Calculated properties

crystal	space group	case	theory	remark	result
TaSnS3Se	-	two-dimensional (2D) nanosheet	PW91	doubtful	work function 5.43 eV
ZrTi3Nb2N6	P4/mmm	-	PET-OMat-S (machine-learned potential)	-	lowest optical phonon at the zone centre (negative if imaginary) -57.00 cm⁻¹
RbLaAsCl	R3m	-	PET-OMAD-S (machine-learned potential)	-	bulk modulus 29 GPa
spinel Li2MoO4	-	-	PET-OMAD-S (machine-learned potential)	-	shear modulus (Hill average) 44.21 GPa; Young's modulus (Hill average) 112.0 GPa; elastic constant C11 119.2 GPa; elastic constant C12 60.53 GPa; elastic constant C44 58.18 GPa; Poisson's ratio (Hill average) 0.267